Simulation summary

Within PBE+D3, the (010) surface of InGa2Al2As5 in Cm (4.1 Å film) is found to have a calculated lowest direct band-gap energy E_dir of 1.807 eV.

hafnium molybdenum nitride (HfMoN2) in P-6m2, hexagonal was studied in PET-OMat-S (machine-learned potential) (remark: without LO-TO splitting), where its highest Γ-point phonon frequency equals 561 cm⁻¹.

Within MS2, a 2D sheet of WSSe in P-3m1, trigonal (4 layers) is found to have an electron affinity of 3.65 eV.

VTaTi2Ge4Si4 in C222, orthorhombic was studied in r²SCAN, where its heat of formation equals -0.35 eV/atom.